* SrSn4Se8 (R-3m): r²SCAN+rVV10 Sr root mean square displacement (1D RMSD) at 0 K 0.050 Å, Sn root mean square displacement (1D RMSD) at 0 K 0.042 Å, Se root mean square displacement (1D RMSD) at 0 K 0.048 Å